Computed values

formula, system, method, remark, result
solid Fe(C10H16N)2 (C10H16N has SMILES CC(C)(C)NCc1ccc[cH-]1), "molecular lattice, space group P21, primitive-cell Z = 2", PBE0-D4//rev-vdW-DF2, the same calculation in rev-vdW-DF2 missed its lab check on differences between like compounds, "static sublimation energy without vibrational contributions 113.2 kJ/mol; enthalpy of sublimation at 298 K, estimated as the static sublimation energy minus 2RT 108.2 kJ/mol; dispersion component (D4) of the static energy of sublimation 127.3 kJ/mol"
solid Dy(thd)3(bipy), "P-1 phase, molecular solid, 2 formula units in each primitive cell", rev-vdW-DF2, this method missed its lab check on differences between like compounds; this functional's sublimation energies depend on the pseudopotentials, static sublimation energy without vibrational contributions 206.7 kJ/mol; enthalpy change on sublimation at 298 K 202.4 kJ/mol; crystal dissociation energy into unrelaxed monomers 225.0 kJ/mol; monomer relaxation energy E(optimized) − E(crystal geometry) -18.3 kJ/mol
solid Gd(C5HMe4)3 (C5HMe4 has SMILES Cc1c(C)c(C)[cH-]c1C), "molecular crystal, SG R-3, 2 f.u./primitive cell, hypothetical packing modeled on the Y analog", PBE0-D4//rev-vdW-DF2, the same calculation in rev-vdW-DF2 missed its lab check on differences between like compounds, static sublimation energy without vibrational contributions 123.8 kJ/mol; enthalpy change on sublimation at 298 K 119.6 kJ/mol; dispersion component (D4) of the static energy of sublimation 144.3 kJ/mol